DFT results

Within DFT-PBEsol, HfZr2Ni4Ge4 (Immm) (remark: without LO-TO splitting) is found to have a top optical phonon of 294 cm⁻¹.
Zn2PN3 (Cmce) was studied in DFT (LDA), where its mean electron mass equals 0.51 electron masses.
ScTi3Bi2P2 (P-6m2) (P3m1 order with 28% unlike pairs) was studied in rMS-RPBEl (remark: doubtful: it includes the strain energy of another functional's geometry), where its energy relative to the P3m1 order with 24% unlike pairs equals -0.164 meV/atom.
Within DFT-r2SCAN, InYSe2 (Cmme) is found to have a density of states within about 0.4 eV of the Fermi level of 0.149 states/eV per atom.